Simulation summary

| Crystal | Case | Theory | Remark | Result |
|---|---|---|---|---|
| p(2×2) asymmetric-dimer phase of clean Si0.5Ge0.5(100) | F atom (in F3S; bonded to S; F-S 1.60 Å) of reacted SF6 (split into F3S (on Ge), F (on Ge) and 2 × F (on Si)), coverage 0.82 per nm² | HSE06 ΔSCF on r²SCAN+rVV10 geometries | its lab check passed, but had no case like this; one random arrangement of the alloy; other products may be lower; less sure, as electrons probably drifted into a level that the hole pulls down | E_B(F 1s) (adsorbate-free surface E_vac = 0, calibrated to one experimental line) 691.03 eV |
| bare bixbyite In2O3(111) | F atom (in F5W; bonded to W; F-W 1.88 Å) of reacted WF6 (split into F5W (on In and O) and F (on In)), coverage 0.56 per nm² | r²SCAN ΔSCF on r²SCAN+rVV10 geometries | its lab check passed, but had no case like this; other products may be lower; less sure, as electrons probably drifted into a level that the hole pulls down | E_B(F 1s) (adsorbate-free surface E_vac = 0, calibrated to one experimental line) 690.32 eV |
| Ru(0001) with a quarter monolayer of atomic oxygen adsorbed at hcp hollows in a (2×2) arrangement | F atom (bonded to Si; one of 2 alike) of intact adsorbed SiF2, coverage 0.99 per nm² | r²SCAN ΔSCF on r²SCAN+rVV10 geometries | its lab check passed, but had no case like this; a bond of the surface opens | F 1s binding energy (referenced to the Fermi level, calibrated to one measured line) 685.14 eV |
| clean β-Si3N4(0001) surface | F atom (bonded to C, and to Si of the surface) of intact adsorbed CF4, coverage 0.67 per nm² | HSE06 ΔSCF on r²SCAN+rVV10 geometries | its lab check passed, but had no case like this; the surface is metastable, as it has a lower form; at best metastable, as a reacted form is lower | E_B(F 1s) (adsorbate-free surface E_vac = 0, calibrated to one experimental line) 695.08 eV |